DFT results

Calculations on the etch step (*O)2SiCl2 + Cl2(g) → (*O)SiCl3 + *OCl (Cl2 breaking the Si-O back bond; once the site has reacted with 1 HCl) on α-cristobalite SiO2(101) with 4.9 Cl per nm² (1.63 nm² cell) with HSE06-D3(BJ)//r2SCAN+rVV10 with a ωB97M-V cluster correction (remark: r2SCAN+rVV10 missed its lab check on barriers; a lower path may exist) yield a forward barrier from the adsorbed state of 3.23 eV, a transition-state energy relative to the separated reactants of 2.95 eV, an Ea (reverse) of 1.64 eV and an overall activation barrier ΔE‡ (largest uphill difference between any state and a subsequent one) of 3.23 eV.
With r2SCAN+rVV10, we obtain for the reaction O-H* + Zr(NMe2)4 → O-Zr(NMe2)3* + HNMe2 (first ligand exchange) on Ge(100)-(2×1) with one OH and one H per dimer, all OH on the same side of the dimer row (1.28 nm² simulation cell) (remark: this method missed its lab check on barriers; no saddle was found; the barrier from the intact adsorbed state is unknown) an activation energy relative to the initial point of the path of 0.00 eV and a ΔE‡_overall, largest rise from any state to a subsequent one, desorption step included of 0.96 eV.
With r2SCAN+rVV10, we obtain for the etch step (*N)3SiF + CF4(g) → (*N)2SiF2 + *N(CF3) (CF4 breaking the Si-N back bond) on amorphous Si3N4 with 4.3 F and 4.3 NH per nm² (at the Si that starts bonded to F at 1.58, N at 1.73, N at 1.77 and N at 1.80 Å, whose 1.73 Å bond breaks, 1.16 nm² cell) (remark: this method missed its lab check on barriers; a lower path may exist; a structure isn't fully relaxed; its edge-sharing tetrahedra may be unusually reactive; one patch of a glass that a learned potential made; one site of one small amorphous model; the surface is metastable, as it has a lower form) a forward barrier from the adsorbed state of 3.64 eV, a transition-state energy relative to the separated reactants of 3.33 eV, an Ea (reverse) of 2.79 eV and an overall activation barrier ΔE‡ (largest uphill difference between any state and a subsequent one) of 3.64 eV.
With RPBE//r2SCAN+rVV10, we obtain for the reaction GaCH3(g) + H* → GaH(CH3)* (insertion in a surface bond) at a surface N atom on AlN (000-1) face covered with adsorbed hydrogen (H on 3 of every 4 surface atoms, 1.00 nm² slab cell) (remark: not checked against measurements) an Ea (relative to the adsorbed state) of 1.05 eV, a transition-state energy relative to the separated reactants of 0.62 eV and an energy barrier of the reverse step of 1.23 eV.
With rev-vdW-DF2//r2SCAN+rVV10, we obtain for the etch step (*Si)2(*SiBr)SiBr + H2O(g) + H2O(g) → (*Si)2(*SiBr)Si(OH) + HBr(g) + H2O(g) (H2O replacing Br, with a second H2O as the proton's relay) on bromine-passivated Si(100)-2×1 surface with one bromine atom on each dimer atom (lateral cell size: 1.18 nm²) (remark: r2SCAN+rVV10 missed its lab check on barriers) a forward barrier from the adsorbed state of 0.58 eV, a transition-state energy relative to the separated reactants of 0.01 eV, a reverse activation barrier with respect to the adsorbed final state of 0.59 eV and a ΔE_overall (maximum of later-state minus earlier-state energy, incl. desorption) of 0.75 eV.
Calculations on the reaction CH2* → CH* + H* (decomposition of an adsorbed fragment; the group's H moves to a surface Ge atom that is bonded to its site) bridging neighbouring atoms of two dimers in one row (Si and Si) on otherwise clean Si0.5Ge0.5(001)(2×1) of an unrelaxed epilayer lattice-locked to silicon, −2.0% biaxial strain (2.36 nm² simulation cell) with rev-vdW-DF2//r2SCAN+rVV10 (remark: r2SCAN+rVV10 missed its lab check on barriers; a state with two lone dangling bonds may have a lower, spin-polarized form; one random arrangement of the alloy; other bonds change too; the path was followed in a higher electronic state) yield a barrier height of 1.91 eV.